{"compound": "transition state for the gas-phase abstraction reaction YCl3 + H → YCl2 + HCl", "system": "doublet path", "method": "ωB97X-D3(BJ)", "Y···Cl separation in the bond undergoing cleavage [Å]": 2.80, "Mayer bond order of the breaking Y–Cl bond": 0.33, "forming H–Cl bond length [Å]": 1.30, "Mayer bond order of the forming H-Cl bond": 0.91}